First-principles data

compound; symmetry; case; method; remark; result
vacuum-separated HfO2 (110) slab containing 8 cation planes and constructed from the non-centrosymmetric orthorhombic structure (space group Pca2_1); -; polar axis: c, adsorbed HCl: 3 per face, cell area: 36 Å²; one-shot HSE06 on r²SCAN+rVV10 orbitals and geometries; not checked against measurements; "surface energy σ (mean of both faces, relative to the crystal and free HCl at 0 K) -0.18 J m⁻²; E_rel w.r.t. monoclinic P21/c bulk and HCl(g) at 0 K 19.2 meV per cation; ΔE_bulk of the parent phase relative to the m-phase (P21/c) 71.9 meV per cation; adsorption energy per HCl relative to the bare film (negative if favorable) -1.410 eV"
Ni2Si (dinickel silicide); Pnma; (100)-oriented surface, outer planes as cut: Ni/Si/Si/Ni at depths of 0.0/0.2/0.6/0.8 Å, axes: 5.0 × 3.7 × 7.0 Å; r²SCAN+rVV10//rev-vdW-DF2; not checked against measurements; surface energy σ (at mid-range chemical potentials) 2.24 J m⁻²
a free-standing (0001) film of 12 cation layers cut from α (corundum, R-3c) Al2O3; -; indexed on a 4.8 × 4.8 × 13.0 Å cell, bare; r²SCAN on r²SCAN+rVV10 geometries; not checked against measurements; "surface energy σ (mean of both faces) 1.92 J m⁻²; energy relative to the bulk α (corundum, R-3c) phase 194.7 meV per cation; magnitude of the vacuum-level step across the film 0.00 eV"
a free-standing (110) film of 8 cation layers cut from monoclinic (P21/c) ZrO2; -; with 5 H2O taken up on each face per 39 Å² cell; one-shot HSE06 on r²SCAN+rVV10 orbitals and geometries; the same calculation in r2SCAN+rVV10 missed its lab check; "surface energy σ (mean of both faces, relative to the crystal and free H2O at 0 K) -0.63 J m⁻²; adsorption energy per H2O relative to the bare film (negative if favorable) -0.965 eV"
8-cation-layer rutile (P42/mnm) TiO2(110) slab in vacuum; -; bare surfaces; one-shot HSE06 on r²SCAN+rVV10 orbitals and geometries; not checked against measurements; surface energy σ (mean of both faces) 0.51 J m⁻²
isolated slab with 8 metal-atom layers built from bulk P42/nmc Hf0.5Zr0.5O2 in the (100) orientation; -; indexing basis (a, b, c) = (3.6, 3.6, 5.2) Å, interleaved Hf and Zr planes, ε∥ = +3% (biaxial), both faces bare; r²SCAN+rVV10; "not checked against measurements; it may have no barrier to the lower form; only metastable"; "surface energy σ (mean of both faces, relative to the equally strained crystal) 1.96 J m⁻²; energy with respect to strain-free monoclinic bulk (P21/c) 738.1 meV per cation; E_rel with respect to the lowest minimum located for this film 104 meV per cation; magnitude of the vacuum-level step across the film 0.00 eV"
free-standing wurtzite (P6_3mc) ZnO(11-20) slab with 10 cation layers; -; bare slab, in-plane cell relaxed, areas from the unrelaxed cell; LDA on r²SCAN+rVV10 geometries; not checked against measurements; "surface energy σ (mean of both faces) 1.22 J m⁻²; E_rel (ref. bulk WZ, P63mc) 222.2 meV per cation; magnitude of the vacuum-level step across the film 0.00 eV"
substrate-free film of 9 cation planes cut parallel to (110) from a halite-type MgO crystal (Fm-3m); -; bare surfaces; r²SCAN+rVV10; not checked against measurements; "surface energy σ (mean of both faces) 2.71 J m⁻²; energy relative to the bulk rock salt (Fm-3m) phase 465.1 meV per cation; magnitude of the vacuum-level step across the film 0.00 eV"